r²SCAN run on CdAg2SiS4 (space group Pc) finished: atomic volume = 22.3 Å³ per atom
HSE06+D3 run on SnBeAg2S4 (space group I-4) finished: calculated E_g (direct) = 2.22 eV, crystal density = 4.81 g/cc, formation energy ΔE_cp relative to the most competing phases = -3 meV per atom